{"compound": "4H-carborundum", "system": "Sc_Si–As_Si, lowest-energy structure taken separately for each charge", "method": "r2SCAN meta-GGA", "remark": "not checked against measurements", "relaxation volume ΔV_rel of the 0 charge state [Å3]": 11.7, "dE_f/dε for biaxial strain in the (001) plane, tension positive, q = 0 [meV/%]": -354, "dE_f/dε (uniaxial stress ∥ [100], tensile ε > 0, q = 0) [meV/%]": -142}
{"compound": "θ-aluminum(III) oxide", "system": "H_i–Hf_Al, lowest-energy structure taken separately for each charge", "method": "r2SCAN meta-GGA", "remark": "not checked against measurements", "relaxation volume ΔV_rel of the 0 charge state [Å3]": 13.8, "dE_f/dε for biaxial strain in the (001) plane, tension positive, q = 0 [meV/%]": -322, "dE_f/dε (uniaxial stress ∥ [100], tensile ε > 0, q = 0) [meV/%]": -101}
{"compound": "Si2N2O", "space_group": "Cmc21", "system": "N on O's site next to N on O's site, in its lowest form at each charge", "method": "HSE06 hybrid DFT", "remark": "not checked against measurements", "relaxation volume (charge state +1, electron reservoir at the VBM) [Å3]": 7.5, "relaxation volume ΔV_rel of the +1 charge state, Fermi energy at the conduction band edge [Å3]": 16.8}
{"compound": "wurtzite GaN", "space_group": "P63mc", "system": "Ca on Ga's site next to Mg on Ga's site, in its lowest form at each charge", "method": "HSE06 hybrid DFT", "remark": "not checked against measurements", "relaxation volume (charge state -1, electron reservoir at the VBM) [Å3]": 13.9, "relaxation volume ΔV_rel of the -1 charge state, Fermi energy at the conduction band edge [Å3]": 7.8, "linear strain dependence of the formation energy under in-plane biaxial tension on (001), defect charge -1, Fermi level pinned at the valence band edge [meV/%]": -305, "dE_f/dε (uniaxial stress ∥ [100], tensile ε > 0, q = -1, E_F = E_VBM) [meV/%]": -104}